Task: estimate the LAK + defect scattering theory result for off-center Cl on the Al site in trigonal Cu₂Al₃ (P3̄m1) (2d Wyckoff site of Al) (remark: not checked against measurements).
Answer: residual resistivity in the dilute limit (averaged over directions) 30.6 μΩ cm per at.%

Task: estimate the r2SCAN+rVV10 result for w-GaN:In with In at 16.7% of cation sites ((0001) film, biaxial strain ε = 0%, one Ga₄₀In₈N₄₈ quasirandom cell, no domain walls) (remark: this method missed its lab check).
Answer: piezoelectric constant d33,f of a clamped film (along its normal) 2.47 pm/V

Q: What does DFT-r2SCAN give for the fcc Ir(111) / L12 Al3Sc(111) junction (listed from the bottom up, matched at 13:3 surface cells, strained by up to 1.1%, each crystal's close-packed rows turned from the last one's by 16°) (remark: an idealized interface)?
A: The net Bader charge per area of the lower Ir is -12.3 e/nm² and the net Bader charge per area of the upper Al3Sc is 12.3 e/nm².

Task: estimate the r2SCAN+rVV10 result for tetragonal (P42/nmc) ZrO2 with Nd on 12.5% of the cation sites and compensating vacancies on 3.12% of the O sites (stress-free, one quasi-random Zr28Nd4O62 cell).
Answer: effective coordination number of Nd 7.7, mean bond length of Nd 2.401 Å, effective coordination number of Zr 6.8, mean bond length of Zr 2.160 Å, effective coordination number of O 3.5 and mean bond length of O 2.178 Å